## CuHf2LaN4 (Cmcm, no. 63), substitutional carbon on the nitrogen site (CN), Wyckoff 4a, (x, y, z) = (0, 0, 0), μ_i fixed by the compound's decomposition products
r2SCAN with HSE06 band edges results
remark: further charges may be stable
formation energy (E_F = E_g/2): 4.11 eV

## F3OSb (P2_1/c, no. 14)
r2SCAN+rVV10 results
computed energy band gap: 3.04 eV

## bixbyite O3Sc2, P_{i} migration, 5+ charge state
DFT-r2SCAN results
remark: r2SCAN's barrier changed by -0.66 eV from the smaller supercell to the larger, so it may not be converged in the cell's size
ΔE_m for 3D migration: 2.35 eV

## AsS2 (P2_1, no. 4), substitutional selenium on the sulfur site (SeS), Wyckoff position 2a (0.4, 0.82, 0.25)
r2SCAN+rVV10 with HSE06 band edges results
FWHM at room temperature of the luminescence from hole capture by a centre of charge -2: 0.42 eV

## AlFeRhTi (F-43m, no. 216), (1 0 0) facet, outermost layer half a plane of FeRh, subsurface TiAl, from the bulk band edges
DFT-r2SCAN results
valence band maximum below the vacuum level: 3.64 eV

## CeInZn (P6_3/mmc, no. 194), (10-10) facet, outermost layer ZnIn, subsurface 2 Ce
DFT-r2SCAN results
magnetic moment within the atomic spheres of the uppermost Ce atoms: 1.23 μB

## LiHSeO3 (P212121), (102) surface, ending in LiHO2 over O, from the bulk band edges
DFT-HSE06 results
valence band maximum below the vacuum level: 7.78 eV

## AgInGeTe4 (I-4), Ge vacancy, in the growth that favours it most
r2SCAN+rVV10 with HSE06 band edges results
remark: further charges may be stable
E_f(q = +2, E_F = E_VBM): 1.02 eV
E_f(q = +1, E_F = E_VBM): 1.93 eV
E_f(q = 0, E_F = E_VBM): 1.87 eV
E_f(q = -1, E_F = E_VBM): 2.62 eV
E_f(q = -2, E_F = E_VBM): 3.42 eV
E_f(q = -3, E_F = E_VBM): 4.68 eV